First-principles data

| crystal | space group | case | functional | remark | result |
|---|---|---|---|---|---|
| trigonal TaMn₃ | P3m1, no. 156 | Mo_{Ta} (next to 13 Mn and 3 Ta), sublattice concentration 1/9 | PBEsol | not the ground state; doubtful | substitution energy 0.36 eV |
| ScV4Al8 | I4/mmm | - | r2SCAN | - | density of states within about 0.4 eV of the Fermi level 0.604 states/eV per atom |
| hexagonal Sn₂GeSi | P6₃mc, no. 186 | neutral Si_{Sn} (next to 1 Si and 3 Sn), 32-atom simulation cell | r2SCAN | - | mean outward shift of the defect site's first shell of neighbours -0.161 Å; largest shift of a host atom 0.194 Å |
| tetragonal TaRu₃Si₂ | P4/mmm, no. 123 | neutral Ta_{Ru} (14-fold site), 24-atom simulation cell | PBEsol | - | density of states within about 0.4 eV of the Fermi level 0.563 states/eV per atom |
| monoclinic MgCd₃Zn₂Se₆ | Cm, no. 8 | - | EV93 | - | theoretical band gap 1.62 eV |
| SrCoSi | P4/nmm | (100) surface, 5.8 Å film | PBEsol | - | work function 2.63 eV |
| (110) δ-lithium aluminate surface | - | film 5.5 angstroms in thickness | GW (G₀W₀@r2SCAN) | doubtful | theoretical smallest direct gap 7.010 eV |
| CdZnS2 | I-42d | (110) surface, 4.0 Å film | HSE06 | - | mean distance to the nearest neighbour 2.314 Å; distance between the film's outermost nuclei 2.555 Å; shortest distance between two atoms 2.258 Å |
| anti-Th3P4-type Gd₄Sb₃ | - | Sn_{Sb}, sublattice concentration 1/12 | HISS | - | density of states within about 0.4 eV of the Fermi level 0.273 states/eV per atom; spin polarisation near the Fermi level 92.87 %; net spin moment of the cell 123 μB; largest spin moment on one atom 7.443 μB |
| LaCu2F6 | C2/m | (010) surface, 6.1 Å film | HSE06 | doubtful: it includes the strain energy of another functional's geometry | surface energy 0.30 J/m2 |
| (101̄1) rhombohedral Pt₄Ag surface | R3̄m, no. 166 | film 9.5 angstroms in thickness | EAM (force field) | - | surface energy 2.18 J/m2 |
| hexagonal Sc₃Sb₂Te | P6₃/mmc, no. 194 | neutral Teᵢ, 48-atom simulation cell | r2SCAN | - | density of states within about 0.4 eV of the Fermi level 0.401 states/eV per atom |
| tetragonal Y₈AuGe₅ | I4̄, no. 82 | neutral Au_{Ge} (site 1 of 2), 28-atom simulation cell | PBEsol | - | density of states within about 0.4 eV of the Fermi level 0.712 states/eV per atom |
| hexagonal Nb₄VN₅ | P6̄m2, no. 187 | neutral Hᵢ, supercell size: 40 atoms, reference: pure elements | r2SCAN | - | formation energy 0.77 eV |
| tetragonal YNi₂Zn₄ | P4₂/mnm, no. 136 | - | optPBE-vdW | - | density of states within about 0.4 eV of the Fermi level 0.437 states/eV per atom |
| hexagonal CaPt₄Ga₆ | P6̄m2, no. 187 | Pd_{Pt} (10-fold site), sublattice concentration 1/12 | MACE-MPA-0 (machine-learned potential) | - | substitution energy 0.32 eV |